DFT results

crystal	system	method	remark	log10 of the uptake rate on Ru(0001) over that on ZrO2 (150 °C)
bare Ru(0001) surface against a hydroxylated ZrO2(-111) surface of the monoclinic phase, with 4.5 bridging OH per nm²	initial uptake of bis(ethylcyclopentadienyl)ruthenium after the inhibitor (dimethylamino)trimethylsilane (100 Pa; a full layer wherever it stays), gas-phase precursor at a pressure of 10 Pa	transition-state theory on rev-vdW-DF2//r2SCAN+rVV10 (no better than guessing on published processes)	this method missed its lab check on sticking probabilities; first steps on ideal surfaces, not a film's selectivity; this approach missed its lab check on selectivity; uptake on Ru(0001) is rough	64.6